Computed values

Crystal	Space group	System	Method	Remark	Result
V8Sn	I4/mmm	(101) surface, 5.8 Å film	PBEsol	-	surface energy 2.45 J/m²
VSnS2Se2	P2/m	2D sheet, 2-layer	vdW-DF-C09	-	cleavage energy 0.45 J/m²
LaYO2Te	I4mm	-	r2SCAN	-	electron effective mass 4.31 electron masses
Mg4Pt2Ag	R-3m	(0001) surface plane, thickness t = 14.2 Å	PET-MAD-S 1.6 (machine-learned potential)	-	surface energy 0.92 J/m²
Hf6ZrCN6	R3m	-	HISS	-	density of states within about 0.4 eV of the Fermi level 0.223 states/eV per atom
Cr4Hf2Ge5	Ibam	neutral Cr-on-Hf antisite, 44-atom cell, from the pure elements	PBEsol	-	formation energy 1.85 eV
Zr2Pd3NiAl2	P3m1	(11-20) surface plane, thickness t = 6.3 Å	HISS	-	work function 4.29 eV
MnFe2ZnN	P4/mmm	Co_{Fe} defect, 1/12 substitution	PBEsol	-	density of states within about 0.4 eV of the Fermi level 0.868 states/eV per atom; spin polarisation near the Fermi level -14.97 %; net spin moment of the cell 22.75 μB; largest spin moment on one atom 1.356 μB
Pd7Ni	Fm-3m	-	PBEsol	-	density of states within about 0.4 eV of the Fermi level 1.601 states/eV per atom; spin polarisation near the Fermi level -28.56 %; largest spin moment on one atom 0.968 μB
CuBSSe	Cc	-	PET-OMAD-S (machine-learned potential)	without LO-TO splitting	highest zone-center phonon 629 cm⁻¹
RhNi2Zn3	P4/mmm	-	PBEsol	without LO-TO splitting	highest zone-center phonon 246 cm⁻¹
K2ScSbTe4	P2/m	-	PBEsol	doubtful	hole mass (harmonic mean over directions) 0.531 m_e
SnTiNb2S8	-	neutral Nb vacancy (site 1 of 2) in a sheet, 36-atom cell	TM	-	density of states within about 0.4 eV of the Fermi level 0.234 states/eV per atom
Cu3AsS4	P-43m	-	r2SCAN	doubtful: the average over energy may be far from the value at the Fermi level itself, and can even change the other way	density of states within about 0.4 eV of the Fermi level 0.356 states/eV per atom
B3NPAs	Cm	(0 1 0) surface plane, thickness t = 5.9 Å	HSE06	-	calculated smallest direct gap 2.398 eV
Ti4NbAl11	P4mm	neutral Ti vacancy (site 4 of 4), 64-atom cell, from the pure elements	PBEsol	-	formation energy 2.03 eV